Calculated properties

HSE06 run on an O vacancy with added 2 F near the interface of SiO2 on the polar faces of 4H-SiC, 0.7 Å into the amorphous SiO2 from interface 2, the C face, (000-1), of 4H-SiC against SiO2 (remark: one site in one model) finished: net spin moment (charge state 0) = 0.00 μB